Calculated properties

LAK on r2SCAN geometries predicts that a Ga atom (bonded to 5 O; 3.33 Å from the defect) at an O vacancy holding two H (charge 0; as two H on metals; the missing O was bonded to 3 Ga and 1 Zn; nearest metals Ga at 1.7 Å, Ga at 2.0 Å, Ga at 2.4 Å, Zn at 2.7 Å and Ga at 3.5 Å) in non-crystalline In–Ga–Zn oxide with [In]:[Ga]:[Zn] = 1:4:1 (remark: such values missed their lab check; a learned potential made the glass) has a quadrupole coupling C_Q of ⁷¹Ga of -20.2 MHz.
DFT-PBEsol gives the band of the Si-O stretch of O bonded to three Al and Si (mixed with the symmetric Al-O stretch of O bonded to three Al and Si; one mode per cell) at the reacting site after the step SiMe3(NMe2) → SiMe3* + NMe2* on bare α-Al2O3(0001) (1.4 nm² cell) (remark: not checked against measurements; other bonds also changed, which the equation doesn't show; the product may have lower forms; less sure, as it couples to atoms that were held; rough, from few k-points) an infrared intensity (per cell, summed over both in-plane directions) of 83 km/mol.
HSE06 ΔSCF on r2SCAN+rVV10 geometries gives a surface O atom (bonded to 2 Ga, and to Mg of the adsorbate; 1.8 Å below the adsorbate-free surface's top heavy atom) beside the adsorbed product of the step O-H* + MgCp2 → O-Mg(C5H5)* + CpH on hydroxylated β-Ga₂O₃(010) surface with 5.8 terminal and 5.8 bridging OH groups per nm² (adsorbed at a surface density of 0.73 × 10¹⁴ per cm²) (remark: its lab check passed, but had no case like this; the product may have lower forms) a core-level O 1s binding energy (from the vacuum level of the adsorbate-free surface, calibrated to one measured line) of 535.15 eV and a core-level O 1s binding-energy shift (relative to the substrate's own line) of -0.60 eV.
HSE06 ΔSCF on r2SCAN geometries gives a strontium–zirconium defect pair (Sr_{Hf}–Zr_{Hf}) in monoclinic HfO₂ (charge -2, atom: Zr with 7 O at 1.94 to 2.29 Å, part of the defect) (remark: such values missed their lab check, which had only other elements) a core-level Zr 3d binding-energy shift (relative to Zr on Hf's site at charge 0) of -0.65 eV.
RPBE ΔSCF on r2SCAN+rVV10 geometries predicts that a Si atom (bonded to 4 Br) of intact adsorbed SiBr4 on bare Rh(111) (coverage 1.01 per nm²) (remark: not checked against measurements; at best metastable, as a reacted form is lower) has a core-level Si 2p3/2 binding-energy shift (relative to Si bonded to 4 Br in gaseous SiBr4, after adding the adsorbate-free surface's work function) of -2.40 eV.
r2SCAN with HSE06 band edges gives Be on Al's site in InAl3P4 [P-43m] (an ordered alloy, in the growth that favours it most, with chemical potentials relative to the elements of -0.23 eV for Be and -1.01 eV for Al) (remark: not checked against measurements) a formation energy with Fermi level at valence band top (charge +1) of 1.52 eV, a formation energy with Fermi level at valence band top (charge 0) of 1.37 eV, a formation energy with Fermi level at valence band top (charge -1) of 1.54 eV and a formation energy with Fermi level in mid gap of 0.34 eV.
LAK with a full core hole on r2SCAN geometries predicts that an O atom (neighbours In at 2.07 Å (which has 5 O), In at 2.10 Å (5 O), In at 2.12 Å (6 O), Zn at 2.19 Å (4 O)) in amorphous oxide of In and Zn in the atomic ratio 5:1 (pristine structure from quench run 4, 1 eV line broadening, absolute energy scale set by the measured peak of ZnO) (remark: not checked against measurements; a learned potential made the glass) has a peak cross-section of the O K-edge absorption (1st of 2 peaks) of 1.09 Mb and a peak cross-section of the O K-edge absorption (2nd of 2 peaks) of 0.55 Mb.
DFT-r2SCAN predicts that an aluminum–copper defect pair (Al_{Zn}–Cu_{Zn}) in ZnO (charge 0, C1 symmetry, local vibrational mode: the 7th highest of 7, in a phonon gap) (remark: its lab check passed, but had no case like this; the structure may be metastable in r2SCAN) has a harmonic wavenumber of 311 cm-1.
LAK on r2SCAN geometries gives an O atom (of a hydroxyl; neighbours Ga at 1.89 Å (which has 4 O), Ga at 2.14 Å (5 O); H at 0.979 Å; 0.98 Å from the defect) at interstitial H (charge +1; as a hydroxyl; nearest metals Ga at 2.3 Å, Ga at 2.6 Å, Ga at 2.7 Å, Ga at 3.1 Å and Ga at 3.3 Å) in amorphous Ga-Zn oxide (Ga:Zn = 2:1) (remark: such values missed their lab check; a learned potential made the glass; includes a lasting rearrangement of the glass; the sign means little, as η is near 1) a quadrupole coupling C_Q of ¹⁷O of 6.15 MHz and a field-gradient asymmetry η of 0.96.
RPBE on rescaled r2SCAN geometries predicts that the Cl-S pair (Cl on Mo's site and S on Mo's site) in Mo [Im-3m] (108-site supercell, 3.09 Å apart, on lattice sites 3.15 Å apart, sharing no host neighbours) (remark: the same calculation in r2SCAN missed its lab check on indium's pairs in Cu and Ag) has a binding energy (positive if they attract) of 0.632 eV.
DFT-r2SCAN predicts that In on Si's site with added H near the interface of pseudomorphic Si0.75Ge0.25 on Si(001) (located in Si, interface 1 at a distance of 3.4 Å) (remark: one site in one model; not checked against measurements) has a passivation reaction energy (negative if exothermic) exchanging atoms with H2 molecules (Fermi level at mid-gap of Si0.75Ge0.25) of 0.65 eV.
ωB97M-V//r2SCAN+rVV10 gives the reaction Sc* + F* + H(Me2amd)(g) → Sc(Me2amd)* + HF(g) (Me2amd = N,N'-dimethylacetamidinate) at a top Sc atom (originally bonded to 6 F) on ScF₃(100) (6-fold coordinated site) (1.62 nm^2 surface supercell) (remark: not checked against measurements) a reaction energy of the ligand's uptake of -0.25 eV.
HSE06 on r2SCAN geometries predicts that an In atom (with a share of the trapped electrons; neighbours O at 2.15, 2.29, 2.29, 2.36 and 2.38 Å; nearest metal Zn at 2.79 Å; 3.97 Å from the defect) at an O vacancy holding one H (charge -1; as H on metal; the missing O was bonded to 1 In and 2 Zn; nearest metals Zn at 1.8 Å, In at 2.4 Å, Zn at 2.4 Å, In at 3.4 Å and Zn at 3.7 Å) in amorphous In-Zn oxide (In:Zn = 1:1) (remark: such values missed their lab check, which had only other elements; a learned potential made the glass; it may ionize in a larger cell; metals trap two of the electrons, and in HSE06 such forms are almost never as stable as charge +1) has a quadrupole coupling C_Q of ¹¹⁵In of 229 MHz and a field-gradient asymmetry η of 0.39.
RPBE//rev-vdW-DF2 gives SiH₃N(CH₃)₂ adsorbed on a Ni/Si-terminated NiSi(111) slab already carrying 1.9 Me-amd per nm² (1.54 nm² cell, Me-amd: N,N'-dimethylacetamidinate) (remark: the same calculation in rev-vdW-DF2 missed its lab check on clean surfaces; the layer rearranges into a higher form than its reference, and a lower one may exist; an adsorbed state may be short-lived; it may split as it lands; the search may have missed a lower arrangement of the layer; the clean surface's cell may differ in width; it binds differently on the clean surface) a change in adsorption energy from the clean surface (positive if weaker) of 0.52 eV.
HSE06 (partly with r2SCAN force constants) + T-matrix and Boltzmann transport predicts that a tin atom occupying a zirconium lattice site (Sn_{Zr}) in monoclinic ZrO₂ [P2₁/c] (charge q = 0, n_def = 1×10²⁰ cm⁻³) (remark: the same calculation in r2SCAN missed its lab check; the host's anharmonic force constants fit less well than usual) has a mean phonon-defect scattering rate (1.5 THz) of 2.5 ns⁻¹, a mean phonon-defect scattering rate (2 THz) of 12 ns⁻¹, a mean phonon-defect scattering rate (3 THz) of 73 ns⁻¹ and a mean phonon-defect scattering rate (6 THz) of 27 ns⁻¹.
DFT-r2SCAN predicts that In₂O₃ (cubic, Ia-3) with a substitutional Br content of 9.5×10²⁰/cm³ (2.08% of O lattice sites) (neutral dopants in a periodic supercell, undoped r2SCAN lattice parameters, without SOC) (remark: not checked against measurements) has a band velocity relative to the undoped band's (corrected for the array's band folding, at the Fermi surface) of 0.99, a spectral weight kept by the unfolded band (at the Fermi surface) of 97 %, a share of the band on Br (at the Fermi surface) of 1.0 % and a share of the band on the replaced atom before doping (at the Fermi surface) of 0.9 %.